Simulation summary

compound, symmetry, theory, energy of formation [eV/atom]
ordered K₀.₅₂Na₀.₄₈Cl, "C2/m, monoclinic", r2SCAN+rVV10, -2.18
α-bismuth tetratitanate, -, HSE06, -2.61
lanthanum oxyselenide (La₂O₂Se), "P3̄m1, trigonal", r2SCAN+rVV10, -3.43
Cu1 I1 Mo3 Te3, "P1̄, triclinic", r2SCAN+D4, -0.23